Simulation summary

reduced-density amorphous InGaZnO4 (ρ = 5.53 g cm⁻³), Zn atom (bonded to 4 O; 3.64 Å from the defect) at an O vacancy holding one H (charge +1; as H on metal; the missing O was bonded to 1 Ga and 2 Zn; nearest metals Ga at 1.7 Å, Zn at 1.8 Å, Zn at 2.4 Å, Zn at 3.3 Å and Zn at 3.4 Å) by r²SCAN (remark: such values missed their lab check; a learned potential made the glass) -> ⁶⁷Zn quadrupolar coupling constant C_Q 24.2 MHz, electric-field-gradient (EFG) asymmetry η 0.76